{"formula": "ZrPdGe", "sg": "Pnma", "case": "(001) facet, slab thickness = 15.4 Å", "xc": "PET-OMat-S (machine-learned potential)", "E_surf [J m-2]": 1.90}
{"formula": "Nb5Ir4Zn", "sg": "P4/mmm", "case": "neutral Ir vacancy defect (Vac_Ir) (site 2 of 2), 40-atom supercell, referenced to the pure elements", "xc": "GGA-PBEsol", "formation energy E_f [eV]": 3.17}
{"formula": "Mn2CoPtNi8", "sg": "P2/m", "xc": "r²SCAN", "density of electronic states g(E) within roughly 0.4 eV on either side of the Fermi level [states/eV per atom]": 0.811, "spin polarisation near the Fermi level [%]": -53.13, "maximum spin magnetic moment on a single atom [μ_B]": 3.647}
{"formula": "chalcopyrite magnesium germanium diphosphide", "xc": "GW (G₀W₀@r2SCAN)", "calculated maximum gap around the Fermi energy [eV]": 1.945, "calculated highest occupied to lowest unoccupied eigenvalue gap [eV]": 1.945, "experimental value": "MgGeP2 (sphalerite, F-43m): band gap 2.0 eV"}